compound; space group; functional; result
Y2Ni3Ge; R-3m; r²SCAN; "occupation n_4p per Ge atom 3.1; DOS-weighted average of E − E_F over occupied Ge 4p states -3.69 eV"
SrGa2Si2O8; C2/c; r²SCAN; "occupation n_2p per O atom 5.1; occupied O 2p band center relative to the valence band maximum -2.15 eV"
ZnPt6Ba2B; R-3m, No. 166; r²SCAN; "occupation n_2p per B atom 2.6; DOS-weighted average of E − E_F over occupied B 2p states -4.92 eV"
SnInCdBr5; C2/c, No. 15; r²SCAN+rVV10; "occupation n_4d per Cd atom 10; occupied Cd 4d band center relative to the valence band maximum -8.19 eV; occupation n_5s per In atom 2.0; occupied In 5s band center relative to the valence band maximum -2.38 eV; occupation n_5p per In atom 0.8; occupation n_5s per Sn atom 2.0"
Pt6NiMn; P4/mmm, No. 123; r²SCAN; "occupation n_3d per Mn atom 5.5; DOS-weighted average of E − E_F over occupied Mn 3d states -2.89 eV; occupation n_3d per Ni atom 8.7; DOS-weighted average of E − E_F over occupied Ni 3d states -1.99 eV; occupation n_5d per Pt atom 9.0; DOS-weighted average of E − E_F over occupied Pt 5d states -3.55 eV"
BiCdSb; C2/m, No. 12; r²SCAN+rVV10; "occupation n_5s per Sb atom 1.8; DOS-weighted average of E − E_F over occupied Sb 5s states -9.13 eV; occupation n_5p per Sb atom 3.6; DOS-weighted average of E − E_F over occupied Sb 5p states -2.79 eV"
La2Sc2Bi2P; I4/mmm; r²SCAN+rVV10; "occupation n_6s per Bi atom 1.6; DOS-weighted average of E − E_F over occupied Bi 6s states -11.23 eV; occupation n_6p per Bi atom 3.8; DOS-weighted average of E − E_F over occupied Bi 6p states -2.79 eV; occupation n_3p per P atom 3.8; DOS-weighted average of E − E_F over occupied P 3p states -3.83 eV"
NpInCl5; C2/c, No. 15; r²SCAN+U; "occupation n_3p per Cl atom 5.3; occupied Cl 3p band center relative to the valence band maximum -2.44 eV"